amorphous SiO₂ with 4.1×10¹⁴ OH/cm², reaction Mo(CO)6 → Mo(CO)5* + CO at a full inhibitor layer of trimethoxy(phenyl)silane (bound by SiPh(OMe)3 + H* → SiC8H11O2* + CH4O; 2.1 per nm²), 1.45 nm² cell | optB88-vdW//r²SCAN+rVV10 (remark: not checked against measurements; from a constrained structure, not a true saddle; one patch of a glass that a learned potential made; the slab has a lower form) | apparent activation energy relative to the separated reactants: 1.13 eV | energy barrier with respect to the adsorbed state: 1.95 eV | shift of the transition-state energy by the inhibitor, inhibited less uninhibited surface, each at its best site: 0.99 eV
low-k organosilicate glass (SiCOH) with a 1:1 CH3:Si ratio (Si₂₂C₂₂O₃₃H₆₆ supercell), reaction Si-O + HF → Si-F + H-O of one molecule with one Si-O bond, at one 1.63 Å bond picked for a low transition state, with the attacked Si bonded to 3 O and 1 C, and the leaving O to 2 Si at an angle of 132° to the bond | r²SCAN+rVV10 (remark: barely checked against measurements; the glass is a bond-switching model; probably about 0.2 eV too low, to judge by coupled cluster on molecules; the highest of 2 saddles; a higher saddle may lie on the way) | transition-state energy relative to the gas-phase molecule and pristine glass: 0.56 eV | activation energy Ea from the lowest-energy pre-reaction state at the bond: 1.11 eV
amorphous Al2O3 with 7.2 OH per nm², reaction MoCl5 → MoCl4* + Cl* at a full inhibitor layer of HCOOH (bound by HCOOH + OH* → CHO2* + H2O; 4.5 per nm²), less one molecule per cell,, 1.11 nm² cell | optB88-vdW//r²SCAN+rVV10 (remark: not checked against measurements; from a constrained structure, not a true saddle; one patch of a glass that a learned potential made; the slab has a lower form) | apparent activation energy relative to the separated reactants: 0.28 eV | energy barrier with respect to the adsorbed state: 1.84 eV | shift of the transition-state energy by the inhibitor, inhibited less uninhibited surface, each at its best site: 1.86 eV
hydroxylated monoclinic ZrO2(-111), with 4.5 bridging OH per nm², reaction O-H* + Ru(tmm)(CO)3 → O-Ru(CO)3(tmm·H)* (Ru(tmm)(CO)3 = tricarbonyl(trimethylenemethane)ruthenium) at a full inhibitor layer of butanethiol (bound by BuSH + OH* → C4H9S* + H2O; 3.0 per nm²), 1.33 nm² cell | optB88-vdW//r²SCAN+rVV10 (remark: not checked against measurements) | apparent activation energy relative to the separated reactants: 0.38 eV | energy barrier with respect to the adsorbed state: 1.33 eV | shift of the transition-state energy by the inhibitor, inhibited less uninhibited surface, each at its best site: 0.25 eV
bare TiN(100) surface, reaction Ru(EtCp)2 → Ru(EtCp)* + EtCp* (Ru(EtCp)2 = bis(ethylcyclopentadienyl)ruthenium), 1.16 nm² cell | rev-vdW-DF2//r²SCAN+rVV10 (remark: r2SCAN+rVV10 missed its lab check on barriers; a structure isn't fully relaxed) | apparent activation energy relative to the separated reactants: 1.28 eV
bare (0001) face of ruthenium, reaction RuO4 → RuO3* + O* at a full inhibitor layer of methanethiol (bound by MeSH → CH3S* + ½ H2; 6.3 per nm²), less one molecule per cell,, 1.57 nm² cell | r²SCAN+rVV10 (remark: not checked against measurements; from a constrained structure, not a true saddle; the inhibitors move aside, over an unknown barrier) | apparent activation energy relative to the separated reactants: -3.83 eV | shift of the transition-state energy by the inhibitor, inhibited less uninhibited surface, each at its best site: 1.43 eV
Si(100)-(2×1), with one OH and one H on each dimer, and every OH on the same side of the row, reaction O-[C3H9Si]* + Ru(EtCp)2 → O-Ru(EtCp)* + [C3H9Si]EtCp (Ru(EtCp)2 = bis(ethylcyclopentadienyl)ruthenium) at a full inhibitor layer of (dimethylamino)trimethylsilane (bound by SiMe3(NMe2) + H* → SiC3H9* + C2H7N; 3.4 per nm²), 1.18 nm² cell | optB88-vdW//r²SCAN+rVV10 (remark: not checked against measurements; from a constrained structure, not a true saddle) | apparent activation energy relative to the separated reactants: 5.81 eV
amorphous Si3N4 with 4.3 NH2 and 4.3 NH per nm², reaction [C5H7O2]* + MoCl5 → Cl* + [C5H7O2]MoCl4 at a full inhibitor layer of acetylacetone (enol) (bound by Hacac + NH2* → C5H7O2* + NH3; 3.4 per nm²), 1.16 nm² cell | rev-vdW-DF2//r²SCAN+rVV10 (remark: not checked against measurements; a higher saddle may lie on the way; from a constrained structure, not a true saddle; its edge-sharing tetrahedra may be unusually reactive; one patch of a glass that a learned potential made; the slab has a lower form) | apparent activation energy relative to the separated reactants: 2.62 eV | energy barrier with respect to the adsorbed state: 3.96 eV
amorphous HfO₂ with 6.7×10¹⁴ OH/cm², reaction MoO2Cl2 → MoO2Cl* + Cl* at a full inhibitor layer of acetylacetone (enol) (bound by Hacac + OH* → C5H7O2* + H2O; 3.3 per nm²), less one molecule per cell,, 1.19 nm² cell | optB88-vdW//r²SCAN+rVV10 (remark: not checked against measurements; from a constrained structure, not a true saddle; one patch of a glass that a learned potential made; the top may be a constrained point on the way into the layer) | apparent activation energy relative to the separated reactants: 0.04 eV | shift of the transition-state energy by the inhibitor, inhibited less uninhibited surface, each at its best site: 1.55 eV
OH-covered Cu₂O(100) (5.6 bridging OH per nm²), a model for native Cu oxide, reaction [C4H10O3P]* + Ru(tmm)(CO)3 → [C4H10O3P]Ru(tmm)(CO)2* + CO (Ru(tmm)(CO)3 = tricarbonyl(trimethylenemethane)ruthenium) at a full inhibitor layer of butylphosphonic acid (bound by BuPO3H2 + OH* → PC4H10O3* + H2O; 5.6 per nm²), less one molecule per cell,, 1.43 nm² cell | rev-vdW-DF2//r²SCAN+rVV10 (remark: not checked against measurements; from a constrained structure, not a true saddle; other bonds change too; the reference layer relaxed to a lower form) | apparent activation energy relative to the separated reactants: 4.32 eV | energy barrier with respect to the adsorbed state: 4.86 eV
bare NiAl(110) surface, reaction Hf(NMe2)4 → C8H23HfN4* + H* (by C-H scission; Hf(NMe2)4 = tetrakis(dimethylamido)hafnium) at a full inhibitor layer of aniline (bound by aniline → C6H6N* + ½ H2; 4.3 per nm²), 0.92 nm² cell | optB88-vdW//r²SCAN+rVV10 (remark: not checked against measurements; a higher saddle may lie on the way; an unconfirmed saddle; the inhibitors move aside, over an unknown barrier) | apparent activation energy relative to the separated reactants: 2.15 eV | energy barrier with respect to the adsorbed state: 3.16 eV | shift of the transition-state energy by the inhibitor, inhibited less uninhibited surface, each at its best site: 3.38 eV
bare (110) face of tungsten, reaction [C4H10O3P]H* + Hf(NEtMe)4 → [C4H10O3P]Hf(NEtMe)3* + HNEtMe (Hf(NEtMe)4 = tetrakis(ethylmethylamido)hafnium) at a full inhibitor layer of butylphosphonic acid (bound by BuPO3H2 → PC4H10O3* + ½ H2; 5.4 per nm²), less one molecule per cell,, 1.48 nm² cell | optB88-vdW//r²SCAN+rVV10 (remark: not checked against measurements; a higher saddle may lie on the way; an unconfirmed saddle; the reference layer relaxed to a lower form) | apparent activation energy relative to the separated reactants: 0.05 eV | energy barrier with respect to the adsorbed state: 1.02 eV
non-crystalline Na₂Si₂O₅, reaction Na-O + H2O → Na-OH + H-O of one molecule with one Na-O bond, at one 2.23 Å bond picked as typical, with the attacked Na bonded to 5 O, and the leaving O to 1 Si and 3 Na at angles of 97°, 97° and 134° to the bond | PBE0-D3(BJ) on r²SCAN+rVV10 geometries (remark: barely checked against measurements; a learned potential made the glass; other bonds change too; probably about 0.2 eV too low, to judge by coupled cluster on molecules; the search is unsure in glasses with a metal; the attacked bond doesn't fully break) | transition-state energy relative to the gas-phase molecule and pristine glass: 0.72 eV
bare Cu(111), reaction [C8H20NSi]* + HfCp(NMe2)3 → NMe2* + [C8H20NSi]Hf(C5H5)(NMe2)2* (HfCp(NMe2)3 = (cyclopentadienyl)tris(dimethylamido)hafnium) at a full inhibitor layer of butyl(dimethylamino)dimethylsilane (bound by SiMe2(nBu)(NMe2) → SiC8H20N* + ½ H2; 1.3 per nm²), 1.48 nm² cell | rev-vdW-DF2//r²SCAN+rVV10 (remark: not checked against measurements; a structure isn't fully relaxed; from a constrained structure, not a true saddle) | apparent activation energy relative to the separated reactants: 2.05 eV | energy barrier with respect to the adsorbed state: 2.85 eV
clean GaN(10-10), with one Sc atom in the nearest like top site that isn't bonded to the site, reaction NH3(g) → NH2* + H* (dissociative adsorption; NH2 goes to the Ga atom and H to the N atom) at two bonded surface atoms (bare Ga and bare N), 1.32 nm² cell | ωB97M-V//r²SCAN+rVV10 (remark: r2SCAN+rVV10 missed its lab check on barriers) | TS energy vs. separated reactants: -0.56 eV | barrier for the reverse reaction: 2.38 eV
non-crystalline SrTiO₃, reaction Sr-O + H2O → Sr-OH + H-O of one molecule with one Sr-O bond, mean over 3 typical bonds | r²SCAN+rVV10 (remark: barely checked against measurements; a learned potential made the glass; probably about 0.2 eV too low, to judge by coupled cluster on molecules; the search is unsure in glasses with a metal; at some sites the attacked bond doesn't fully break; at some sites a higher saddle may lie on the way) | transition-state energy relative to the gas-phase molecule and pristine glass: 0.09 eV
amorphous organosilicate dielectric (SiCOH) with a CH₂ bridge fraction of 0.25 (model composition Si₃₂C₁₆O₄₈H₃₂), reaction Si-C + NH3 → Si-NH2 + H-C of one molecule with one Si-C bond, at one 1.84 Å bond picked for a low product, with the attacked Si bonded to 3 O and 1 C, and the leaving C to 2 H and 2 Si at angles of 106°, 111° and 117° to the bond | r²SCAN on r²SCAN+rVV10 geometries (remark: barely checked against measurements; the glass is a bond-switching model; probably about 0.2 eV too low, to judge by coupled cluster on molecules) | transition-state energy relative to the gas-phase molecule and pristine glass: 2.10 eV | activation energy Ea from the lowest-energy pre-reaction state at the bond: 2.37 eV
non-crystalline Si₂N₂O, reaction Si-O + NH3 → Si-NH2 + H-O of one molecule with one Si-O bond, at one 1.67 Å bond picked for a low product, with the attacked Si bonded to 2 O and 2 N, and the leaving O to 2 Si at an angle of 89° to the bond | PBE0-D3(BJ) on r²SCAN+rVV10 geometries (remark: barely checked against measurements; a learned potential made the glass; probably about 0.2 eV too low, to judge by coupled cluster on molecules; a higher saddle may lie on the way) | transition-state energy relative to the gas-phase molecule and pristine glass: 2.27 eV | activation energy Ea from the lowest-energy pre-reaction state at the bond: 1.91 eV
a-SiCN:H with 39 at.% H (modeled as Si₃₆N₂₂C₂₈H₅₄), reaction Si-N + HF → Si-F + H-N of one molecule with one Si-N bond, at one 1.76 Å bond picked for a low transition state, with the attacked Si bonded to 1 H, 1 N and 2 C, and the leaving N to 3 Si at angles of 106° and 117° to the bond | rev-vdW-DF2 on r²SCAN+rVV10 geometries (remark: barely checked against measurements; the glass is a bond-switching model; probably about 0.2 eV too low, to judge by coupled cluster on molecules; the highest of 2 saddles) | transition-state energy relative to the gas-phase molecule and pristine glass: -0.22 eV | activation energy Ea from the lowest-energy pre-reaction state at the bond: 0.21 eV
sp²-bonded amorphous BN, reaction B-N + H2 → B-H + H-N of one molecule with one B-N bond, at one 1.46 Å bond picked as typical, with the attacked B bonded to 3 N, and the leaving N to 3 B at angles of 119° and 129° to the bond | PBE0-D3(BJ) on r²SCAN+rVV10 geometries (remark: barely checked against measurements; the glass is a bond-switching model; probably about 0.2 eV too low, to judge by coupled cluster on molecules; the attacked bond doesn't fully break) | transition-state energy relative to the gas-phase molecule and pristine glass: 1.86 eV | activation energy Ea from the lowest-energy pre-reaction state at the bond: 2.03 eV
bare (111) face of platinum, reaction HfCl4 → HfCl3* + Cl* at a full inhibitor layer of acetic acid (bound by AcOH → C2H3O2* + ½ H2; 7.2 per nm²), less one molecule per cell,, 1.67 nm² cell | optB88-vdW//r²SCAN+rVV10 (remark: not checked against measurements; an inhibitor lifts off the surface, over an unknown barrier; includes a rearrangement of the surface; the inhibitors move aside, over an unknown barrier) | apparent activation energy relative to the separated reactants: -1.04 eV | energy barrier with respect to the adsorbed state: 0.03 eV | shift of the transition-state energy by the inhibitor, inhibited less uninhibited surface, each at its best site: 0.19 eV
bare NiSi(010) surface, indexed in Pnma with b as the shortest axis, reaction MoCl5 → MoCl4* + Cl* at a full inhibitor layer of aniline (bound by aniline → C6H6N* + H*; 2.7 per nm²), 1.13 nm² cell | rev-vdW-DF2//r²SCAN+rVV10 (remark: not checked against measurements; an unconfirmed saddle; the slab has a lower form) | apparent activation energy relative to the separated reactants: -1.85 eV | energy barrier with respect to the adsorbed state: 0.20 eV